With PBE+D3(BJ), we obtain for a freestanding sheet of PtSe2 (two monolayers stacked with a 180° twist, selenium above selenium) a bilayer binding energy of 0.280 J/m2. Calculations on Sn4TeSSe2 (No. 123) (3/3 superlattice) with r2SCAN yield a calculated energy band gap of 0.00 eV. With PBE+D3(BJ), we obtain for a freestanding sheet of TiSe2 (bilayer, 0° twist, Se atop Ti) a density of states within about 0.2 eV of the Fermi energy of 0.290 states/eV per atom and a bilayer binding energy of 0.461 J/m2. Calculations on LaGeSn (No. 119) with MACE-MPA-0 (machine-learned potential) yield a V/N of 27.6 Å3/atom. Calculations on a freestanding sheet of InTe (untwisted bilayer, Te facing a hollow of the other layer) with r2SCAN (remark: doubtful) yield an ionization potential of 5.21 eV. Calculations on Sr2CuO2Te (P4/mmm) with PBE+U yield a density of states within about 0.4 eV of the Fermi energy of 0.265 states/eV per atom. Calculations on InGaAl2N4 (No. 156) (1/1 superlattice) with MACE-MPA-0 (machine-learned potential) yield a V/N of 12.2 Å3/atom. Calculations on a sheet of Bi2SeTe2 (two layers, turned 180°, Te over Se) with PBE+D3(BJ) yield a bilayer binding energy of 0.223 J/m2. Calculations on a freestanding sheet of BiSbSTe2 with r²SCAN+rVV10 (remark: doubtful) yield an electron affinity χ of 4.90 eV. With MACE-MPA-0 (machine-learned potential), we obtain for HfTiCN (No. 187) (2/2 superlattice) a heat of formation of -1.24 eV atom⁻¹. With LDA, we obtain for CeLaTa2S2 (No. 99) a heat of formation of -0.83 eV atom⁻¹. With MACE-MPA-0 (machine-learned potential), we obtain for BaNi2AsP (Cmmm) (1 + 1 superlattice) a bulk modulus B of 64 GPa. Calculations on ZrSnS3Te (No. 4) (4/4 superlattice) with PBE yield a V/N of 34.1 Å3/atom. With PBEsol, we obtain for Hf2N (P42/mnm) (remark: doubtful: it includes the strain energy of another functional's geometry) a heat of formation of -1.39 eV atom⁻¹. Calculations on MoVTeSSe2 (P3m1) (2 + 2 superlattice) with r2SCAN yield a density of states within about 0.4 eV of the Fermi energy of 0.235 states/eV per atom, a spin polarization P close to the Fermi level of -4.01 % and a largest atomic spin magnetic moment of 1.205 μ_B. With PBEsol, we obtain for ZrIr2 (No. 227) a density of states within about 0.4 eV of the Fermi energy of 0.932 states/eV per atom. With PBE+D3(BJ), we obtain for a sheet of BiSbSe3 (two layers, parallel, Se over a deeper Se) (remark: doubtful) an ionization potential of 5.43 eV. Calculations on a sheet of GaS with PBE+D3(BJ) yield an a of 3.606 Å, an average nearest-neighbor distance of 2.357 Å and a thickness between the outermost atoms of 4.671 Å. With PBE+D3(BJ), we obtain for a sheet of ZrSSe (two layers, turned 180°, S over Se) a bilayer binding energy of 0.280 J/m2. With r2SCAN, we obtain for a freestanding sheet of SnS2 (bilayer, 0° twist, S atop S) an electron affinity χ of 5.24 eV. With SevenNet-l3i5 (machine-learned potential), we obtain for Ta2NbVC4 (No. 187) (1/1 superlattice) a V/N of 11.2 Å3/atom. With optB88-vdW, we obtain for MoTeSe (No. 160) a bulk modulus B of 44 GPa. With PBE, we obtain for ZrTiGe2 (No. 51) a V/N of 18.1 Å3/atom. With LDA+SOC, we obtain for a freestanding sheet of ZrSeTe (bilayer, 0° twist, Se atop Se) a density of states within about 0.2 eV of the Fermi energy of 0.278 states/eV per atom. Calculations on a freestanding sheet of Ga2TeSe (bilayer, 0° twist, Te atop Se) with LDA (remark: doubtful) yield an electron affinity χ of 4.77 eV. With SevenNet-0 (machine-learned potential), we obtain for Be2Fe2CoNiSi2 (No. 115) (1/1 superlattice) a V/N of 9.8 Å3/atom. Calculations on ZrSnSi4C2Ge4 (No. 25) (2/2 superlattice) with TPSS (remark: doubtful) yield a density of states within about 0.4 eV of the Fermi energy of 0.339 states/eV per atom. Calculations on Na2TaNbO6 (Pmm2) (2 + 2 superlattice) with r2SCAN yield an average distance d_avg from Ta to the 6 nearest atoms of 1.983 Å. With PBE+D3(BJ), we obtain for a freestanding sheet of Ga2SeS (bilayer, 0° twist, S atop Se) (remark: doubtful) an ionization potential of 5.53 eV. Calculations on Al2InGaP2As2 (No. 160) (2/2 superlattice) with PBE yield a V/N of 23.6 Å3/atom. Calculations on CoNiSi2Ge2 (R-3m) (4 + 4 superlattice) with r2SCAN yield a density of states within about 0.4 eV of the Fermi energy of 0.232 states/eV per atom. With PBE+rVV10L, we obtain for a sheet of TaS2 a density of states within about 0.2 eV of the Fermi energy of 0.741 states/eV per atom.